Simulation summary

Compound  Case  Method  Remark  Energy of the saddle point relative to the starting site, without zero-point energy [eV]
O migration (inward) at Mo3Si(110) (Si termination)  O overlayer of areal density 4.4 nm⁻² (3 atoms per cell), most weakly held atom penetrating from its optimal site no more than 2.15 Å beneath the surface to its optimal site 2.15 to 4.3 Å beneath it, remainder left adsorbed  rev-vdW-DF2  not checked against measurements; a host atom moved far off its site; not the effective barrier, as the route passes a lower minimum that would trap the atom  2.04
F diffusing outward at the Mo/Si-terminated (110) surface of MoSi2 in its tetragonal form  1.9 fluorine atoms per square nanometre, from its most stable site 2.15 to 4.3 Å down to its most stable site on the surface  RPBE on rescaled rev-vdW-DF2 geometries  not checked against measurements; metastable, as a structure with a displaced host atom lies over 1 eV lower; the saddle leads to a state with a displaced host atom; not the effective barrier, as the route passes a lower minimum that would trap the atom  0.02
F migration (inward) at NiAl(100) (Al termination)  F overlayer of areal density 10.6 nm⁻² (7 atoms per cell), most weakly held atom penetrating from its optimal site no more than 2.15 Å beneath the surface to its optimal site 2.15 to 4.3 Å beneath it, remainder left adsorbed  r2SCAN+rVV10 on rescaled rev-vdW-DF2 geometries  not checked against measurements; run without spin, though it may be magnetic; not the effective barrier, as the route passes a lower minimum that would trap the atom  2.98
outward diffusion of boron at the ε-TaN(10-11) surface with N termination  1.2 B atoms/nm², from the most stable subsurface site within 2.15 Å of the surface to the most stable surface site  rev-vdW-DF2  not checked against measurements; metastable, as a structure with a displaced host atom lies over 1 eV lower; a lower route may have been missed; the saddle leads to a state with a displaced host atom; not the effective barrier, as the route passes a lower minimum that would trap the atom  0.71